We ran r²SCAN+rVV10 on PtAg2 (space group Immm) and found that its density ρ is 14.04 g cm⁻³, its E_compound − E_competing phases is 49 meV/atom, its cohesive energy is 4.16 eV atom⁻¹ and its density of states at the Fermi level is 0.28 per eV per atom.

We ran r²SCAN on ThNTe (space group P4/nmm) and found that its density ρ is 8.68 g cm⁻³, its cohesive energy is 5.86 eV atom⁻¹ and its density of states at the Fermi level is 0.147 per eV per atom.